Calculated properties

Compound & Symmetry & System & Functional & Result \\
\hline
(10-10)-oriented hexagonal Sc$_{3}$CoIn surface & P6$_{3}$/mmc & 11.8 Å film & PBEsol & calculated band gap 0.00 eV \\
orthorhombic ordered Ta$_{0.5}$Nb$_{0.5}$Ru$_{2}$Co & Pmm2 & neutral cobalt on the tantalum site, 32-atom cell, from the pure elements & PBEsol & defect formation energy 2.07 eV \\